## clean Ir(111) surface, band of the C-C stretch of CH bonded to two C and Pt (mixed with the bend of CH bonded to two C and Pt; the 3rd highest in wavenumber of 3 such; one mode per cell) at the reacting site after the step Pt(MeCp)Me3 → C9H15Pt* + H* (Pt(MeCp)Me3 dissociates at a C-H bond of the ring's methyl), 1.0 nm² supercell
r²SCAN+rVV10 results
remark: not checked against measurements; the product may have lower forms
infrared intensity I_⊥ (per cell, field perpendicular to the surface plane): 0.0 km/mol

## InGaZnO4 (amorphous, surface OH: 6.9 nm⁻²), band of the symmetric C-H stretch of CH3 bonded to C (3 modes per cell) at the reacting site before the step O-SiH2(NHtBu)* + H2O → O-SiH2(OH)* + tBuNH2 (earlier: SiH2(NHtBu)2 binds at O-H and loses NHtBu as tBuNH2), 1.2 nm² supercell
PBEsol results
remark: not checked against measurements; one small patch, and a learned potential made the glass; rough, from few k-points
absolute IR intensity A per cell (E ∥ surface, both directions summed): 53 km/mol